Computed values

Compound & Case & Method & Remark & Distance between the attacked Al and the leaving O [Å] & r(Al_attacked–Cl_molecule) [Å] & r(Cl_mol···H_transferred) [Å] & Separation between the departing oxygen and the hydrogen being transferred [Å] \\
\hline
amorphous Al2SiO5 network & reaction Al-O + HCl → Al-Cl + H-O of one molecule with one Al-O bond, at one 1.7 Å bond picked for a low transition state and for a low product, with the attacked Al bonded to 4 O, and the leaving O to 2 Al at an angle of 126° to the bond, in the product & r²SCAN+rVV10 & a learned potential made the glass; other bonds change too; the molecule falls apart with no barrier; the attacked bond doesn't fully break & 1.88 & 2.36 & 2.30 & 0.98 \\